CmAs (001) surface in Fm-3m, 14.5 Å thick / HSE06 / WF: 4.0 eV
CaCu₂Al₂ (100) surface in I4/mmm, 8.3 Å thick / PBEsol / surface energy γ: 1.2 J/m2
NaTmS₂ in R-3m, Zr dopant on a Tm site (Zr_{Tm}), 25% Zr doping / HISS / electronic density of states near the Fermi level (within about 0.4 eV): 0.178 states/eV per atom / spin polarisation near the Fermi level: -89.47 % / net spin magnetization integrated over the cell: 5 μ_B / maximum local spin moment: 1.956 μ_B
CuAsF₅ in C2/c, freestanding sheet, 2L / rVV10 (remark: not the ground state) / energy of cleavage: 0.5 J/m2